Calculated properties

pristine (100) surface of TiN, RuO4 adsorbed on a full inhibitor layer of 1,2,4-triazole (bound by triazole → C2H2N3* + ½ H2; 5.6 per nm²), 1.78 nm² supercell | r2SCAN+rVV10 | minimum O(molecule)–H(inhibitor) distance: 2.38 Å | z-position of the precursor Ru relative to the top heavy atom of the undisturbed layer: 2.3 Å | adsorbate net charge from Bader analysis: -0.13 e
bare Ru(0001) slab, tricarbonyl(trimethylenemethane)ruthenium adsorbed on a full inhibitor layer of acetic acid (bound by AcOH → C2H3O2* + ½ H2; 7.6 per nm²), 1.57 nm² supercell | r2SCAN+rVV10 | minimum O(molecule)–H(inhibitor) distance: 2.69 Å | z-position of the precursor Ru relative to the top heavy atom of the undisturbed layer: 4.0 Å | adsorbate net charge from Bader analysis: -0.01 e
a-Si3N4 surface bearing 4.3 NH2 groups and 4.3 NH groups per nm², Mo(CO)6 adsorbed on a full inhibitor layer of butyltrihydroxysilane (bound by Si(nBu)(OH)3 + NH2* → SiC4H11O3* + NH3; 3.4 per nm²), 1.16 nm² supercell | r2SCAN+rVV10 (remark: one patch of a glass that a learned potential made; the slab has a lower form) | minimum O(molecule)–H(inhibitor) distance: 2.05 Å | z-position of the precursor Mo relative to the top heavy atom of the undisturbed layer: 1.8 Å | adsorbate net charge from Bader analysis: -0.02 e
amorphous SiO2 with 4.1 OH per nm², tricarbonyl(cycloheptatriene)molybdenum adsorbed on a full inhibitor layer of bis(dimethylamino)dimethylsilane (bound by SiMe2(NMe2)2 + H* → SiC4H12N* + C2H7N; 2.1 per nm²), less one molecule per cell,, 1.45 nm² cell | r2SCAN+rVV10 (remark: one patch of a glass that a learned potential made; the reference layer relaxed to a lower form; the slab has a lower form) | minimum O(molecule)–H(inhibitor) distance: 2.50 Å | z-position of the precursor Mo relative to the top heavy atom of the undisturbed layer: 0.5 Å | adsorbate net charge from Bader analysis: 0.00 e
bare W(110), (cyclopentadienyl)trimethoxohafnium adsorbed on a full inhibitor layer of acetic acid (bound by AcOH → C2H3O2* + ½ H2; 7.4 per nm²), less one molecule per cell,, 1.48 nm² cell | r2SCAN+rVV10 | minimum O(molecule)–H(inhibitor) distance: 2.25 Å | z-position of the precursor Hf relative to the top heavy atom of the undisturbed layer: 2.8 Å | adsorbate net charge from Bader analysis: 0.01 e
a-Al2O3 (7.2 OH/nm²), W(CO)6 adsorbed on a full inhibitor layer of aniline (bound by aniline + OH* → C6H6N* + H2O; 4.5 per nm²), 1.11 nm² supercell | r2SCAN+rVV10 (remark: one patch of a glass that a learned potential made; the slab has a lower form) | minimum O(molecule)–H(inhibitor) distance: 2.58 Å | z-position of the precursor W relative to the top heavy atom of the undisturbed layer: 3.6 Å | adsorbate net charge from Bader analysis: -0.02 e